| Compound | Case | Method | q_Hirshfeld(C) [e] | Hirshfeld (stockholder) charge of each Cl atom [e] | q_Hirshfeld(Br) [e] |
|---|---|---|---|---|---|
| gaseous CCl2Br⁺ | singlet, cation of: bromodichloromethyl radical | ωB97X-D3(BJ) | 0.12 | 0.27 | 0.33 |